compound & case & method & remark & In 1s binding energy shift in the initial-state approximation, relative to the In mean in the pristine film [eV] & In 1s binding energy shift in the initial-state approximation, relative to the same atom without the defect [eV] \\
\hline
low-density a-InGaZnO$_4$ (ρ = 4.75 g/cm³) & In atom (bonded to 5 O; 3.98 Å from the defect) at an O vacancy holding two H (charge +2; as one H on metal and a hydroxyl; the missing O was bonded to 1 In, 1 Ga and 1 Zn; nearest metals Ga at 1.8 Å, In at 2.1 Å, Zn at 2.6 Å, Ga at 3.1 Å and Zn at 3.8 Å) & r²SCAN & not checked against measurements; a learned potential made the glass; without the cell's charged background, about 0.2 eV higher per unit of positive charge; with the core hole its sign may differ & 0.20 & 0.01 \\